| crystal | space group | functional | remark | energy of mixing ΔE_mix (reference states: ZnGeP2 and ZnSiP2, both in space group P-4m2) [meV atom⁻¹] |
|---|---|---|---|---|
| Ge2 P6 Si1 Zn3 | C2, no. 5 | optB86b-vdW | doubtful: it includes the strain energy of another functional's geometry | -0.430 |